DFT-r2SCAN run on amorphous indium gallium zinc oxide with an atomic ratio of In:Ga:Zn = 3:2:1, In atom (bonded to 5 O and 1 H; to 6 O without the defect; 2.19 Å from the defect) at an O vacancy holding one H (charge -1; as H on metal; the missing O was bonded to 2 In and 1 Ga; nearest metals Ga at 1.9 Å, In at 2.3 Å, In at 2.3 Å, In at 3.3 Å and In at 3.5 Å) (remark: not checked against measurements; a learned potential made the glass; it may ionize in a larger cell; metals trap two of the electrons, and in HSE06 such forms are almost never as stable as charge +1; without the cell's charged background, about 0.2 eV higher per unit of positive charge; with the core hole its sign may differ) finished: initial-state ΔBE(In 1s) vs. the In mean in the defect-free film = -0.02 eV, initial-state ΔBE(In 1s) vs. the same atom without the defect = 0.47 eV
DFT-r2SCAN run on amorphous In-Zn oxide (In:Zn = 2:1), In atom (bonded to 5 O; 2.81 Å from the defect) at interstitial H (charge -1; as H on metal; nearest metals Zn at 1.6 Å, Zn at 2.2 Å, Zn at 2.7 Å, In at 2.8 Å and Zn at 3.0 Å) (remark: not checked against measurements; a learned potential made the glass; usually not the lowest form at this charge; includes a lasting rearrangement of the glass; without the cell's charged background, about 0.2 eV higher per unit of positive charge; with the core hole its sign may differ) finished: initial-state ΔBE(In 1s) vs. the In mean in the defect-free film = -0.12 eV, initial-state ΔBE(In 1s) vs. the same atom without the defect = 0.11 eV
DFT-r2SCAN run on amorphous InGaZnO4 (cooled at 3 K/ps), In atom (bonded to 6 O; 3.10 Å from the defect) at interstitial H (charge -1; as H on metal; nearest metals In at 1.8 Å, Zn at 2.5 Å, Ga at 2.9 Å, In at 3.1 Å and Ga at 3.1 Å) (remark: not checked against measurements; a learned potential made the glass; usually not the lowest form at this charge; includes a lasting rearrangement of the glass; without the cell's charged background, about 0.2 eV higher per unit of positive charge; with the core hole its sign may differ) finished: initial-state ΔBE(In 1s) vs. the In mean in the defect-free film = -0.04 eV, initial-state ΔBE(In 1s) vs. the same atom without the defect = -0.16 eV
DFT-r2SCAN run on amorphous In-Zn-O with In:Zn = 5:1, In atom (bonded to 6 O; to 5 O without the defect; 3.32 Å from the defect) at an O vacancy holding two H (charge 0; as two H on metals; the missing O was bonded to 3 In; nearest metals In at 2.0 Å, In at 2.1 Å, In at 2.2 Å, In at 3.3 Å and Zn at 3.3 Å) (remark: not checked against measurements; a learned potential made the glass; with the core hole its sign may differ) finished: initial-state ΔBE(In 1s) vs. the In mean in the defect-free film = 0.32 eV, initial-state ΔBE(In 1s) vs. the same atom without the defect = -0.12 eV
DFT-r2SCAN run on amorphous In-Ga-O with In:Ga = 1:1, In atom (with a share of the trapped electrons; neighbours O at 2.09, 2.22, 2.24 and 2.27 Å; nearest metal Ga at 2.66 Å; 2.82 Å from the defect) at an O vacancy holding one H (charge -1; as H on metal; the missing O was bonded to 1 In and 2 Ga; nearest metals Ga at 2.0 Å, Ga at 2.2 Å, In at 2.3 Å, In at 2.8 Å and In at 3.5 Å) (remark: not checked against measurements; a learned potential made the glass; metals trap two of the electrons, and in HSE06 such forms are almost never as stable as charge +1; includes a lasting rearrangement of the glass; without the cell's charged background, about 0.2 eV higher per unit of positive charge; with the core hole its sign may differ) finished: initial-state ΔBE(In 1s) vs. the In mean in the defect-free film = 0.27 eV, initial-state ΔBE(In 1s) vs. the same atom without the defect = 0.29 eV
DFT-r2SCAN run on amorphous indium gallium zinc oxide with an atomic ratio of In:Ga:Zn = 2:1:2, In atom (bonded to 6 O; 3.01 Å from the defect) at an O vacancy with one H 2.2 Å away (charge -1; as H on metal; the missing O was bonded to 3 In and 1 Ga; the metals nearest to the vacant site are Ga at 1.6 Å, In at 2.2 Å, In at 2.5 Å, In at 2.5 Å and Ga at 3.4 Å) (remark: not checked against measurements; a learned potential made the glass; it may ionize in a larger cell; metals trap two of the electrons, and in HSE06 such forms are almost never as stable as charge +1; without the cell's charged background, about 0.2 eV higher per unit of positive charge; with the core hole its sign may differ) finished: initial-state ΔBE(In 1s) vs. the In mean in the defect-free film = -0.78 eV, initial-state ΔBE(In 1s) vs. the same atom without the defect = -0.27 eV
DFT-r2SCAN run on amorphous indium gallium zinc oxide with an atomic ratio of In:Ga:Zn = 3:1:1, In atom (bonded to 5 O and 1 H; to 6 O without the defect; 1.85 Å from the defect) at an O vacancy with one H 2.9 Å away (charge -1; as H on metal; the missing O was bonded to 2 In, 1 Ga and 1 Zn; the metals nearest to the vacant site are In at 1.4 Å, Ga at 1.7 Å, In at 2.5 Å, Zn at 2.5 Å and In at 3.6 Å) (remark: not checked against measurements; a learned potential made the glass; metals trap two of the electrons, and in HSE06 such forms are almost never as stable as charge +1; without the cell's charged background, about 0.2 eV higher per unit of positive charge; with the core hole its sign may differ) finished: initial-state ΔBE(In 1s) vs. the In mean in the defect-free film = -0.14 eV, initial-state ΔBE(In 1s) vs. the same atom without the defect = -0.06 eV
DFT-r2SCAN run on amorphous indium gallium zinc oxide with an atomic ratio of In:Ga:Zn = 10:1:1, In atom (bonded to 4 O; 3.79 Å from the defect) at interstitial H (charge +1; as a hydroxyl; nearest metals In at 2.4 Å, In at 2.6 Å, In at 2.7 Å, In at 2.8 Å and In at 3.1 Å) (remark: not checked against measurements; a learned potential made the glass; without the cell's charged background, about 0.2 eV higher per unit of positive charge; with the core hole its sign may differ) finished: initial-state ΔBE(In 1s) vs. the In mean in the defect-free film = 0.50 eV, initial-state ΔBE(In 1s) vs. the same atom without the defect = 0.08 eV